First-principles data

According to DFT-PBEsol, orthorhombic NiNb₂S₅ [Cmcm, no. 63] has a near-Fermi-level density of states (DOS, window half-width ≈ 0.4 eV) of 0.281 states/eV per atom. At the DFT-PBEsol level, a palladium dopant on a ruthenium site in rhombohedral BiRuO₃ [R3c, no. 161] (25% Pd) shows a near-Fermi-level density of states (DOS, window half-width ≈ 0.4 eV) of 0.532 states/eV per atom. According to r2SCAN+rVV10, a silicon dopant on an antimony site (site 1 of 2) in monoclinic Ge₃Sb₂Se₆ [Cm, no. 8] (1 in 6) has a near-Fermi-level density of states (DOS, window half-width ≈ 0.4 eV) of 0.126 states/eV per atom. At the DFT-r2SCAN level, a sulfur dopant on a carbon site in antiperovskite MgCNi₃ (1 in 8) shows a near-Fermi-level density of states (DOS, window half-width ≈ 0.4 eV) of 0.566 states/eV per atom.